When Cd2HgZnTe4 (R3m) is calculated with optB88-vdW (remark: doubtful: the gap is so narrow that the bands may be crossed or inverted), the theoretical bandgap energy is 0.10 eV.

We ran hybrid DFT (HSE06) on AgTlSSe (I212121, #24) and found that its theoretical bandgap energy is 0.20 eV.